[r2SCAN+SOC] rhombohedral Hf2TaAlC3 (space group R3m), neutral C-on-Al antisite defect, 28-atom simulation cell, with respect to the elemental phases (remark: doubtful: it includes the strain energy of another functional's geometry): E_form = 3.73 eV